DFT results

According to MACE-MPA-0 (machine-learned potential), Zn₇Se₅Te₂ [R3m] has an elastic constant C44 of 19.66 GPa, a Poisson's ratio (Hill average) of 0.306, a longitudinal speed of sound in a polycrystal of 3.962 km/s, a transverse speed of sound in a polycrystal of 2.095 km/s and an elastic Debye temperature of 237.1 K.

At the PET-OMat-S (machine-learned potential) level, Ti₂Fe₃Al [P4/mmm] shows an elastic constant C44 of 79.47 GPa, a Poisson's ratio (Hill average) of 0.265, a longitudinal speed of sound in a polycrystal of 6.801 km/s, a transverse speed of sound in a polycrystal of 3.844 km/s and an elastic Debye temperature of 548.1 K.